First-principles data

Heusler AlZrPd$_{2}$ [Fm$\bar{3}$m, cubic], r²SCAN geometry
functional: HSE06 + Boltzmann transport with a constant mean free path
remark: not checked against measurements; the lattice has imaginary phonons at 295 K in one or more functionals
transverse orbital magnetoresistance ratio averaged over three axes for field times mean free path of 100 T nm: 1.5 %
transverse orbital magnetoresistance ratio averaged over three axes for field times mean free path of 1000 T nm: 43 %
orbital magnetoresistance with field parallel to current (average of three axes, B times mean free path = 100 T nm): 1.0 %
orbital magnetoresistance with field parallel to current (average of three axes, B times mean free path = 1000 T nm): 15 %

thermal ALD of Ni2Si on Ni-terminated δ-Ni2Si(100) (axes b < a < c) from Ni(iPr-amd)2, then Si3H8, doses: 10 Pa for 2 s then 100 Pa for 10 s, with 5 s purges, iPr-amd: N,N'-diisopropylacetamidinate
functional: a mean-field microkinetic model on rev-vdW-DF2 (worse than guessing on published processes)
remark: this model missed its lab check; growth from the precursor alone may be false; the model has no sink for the precursor's carbon, so any that stays limits growth; saturation is unsure, as dense layers rebuild the surface; unlimited, CVD-like growth from an endless supply of gas, off the film's composition, with solid C favoured; the amount may depend on the film's assumed reach
net Ni gain per ALD cycle at a substrate temperature of 300 °C: 100 atoms/nm²
net Si gain per ALD cycle at a substrate temperature of 300 °C: 210 atoms/nm²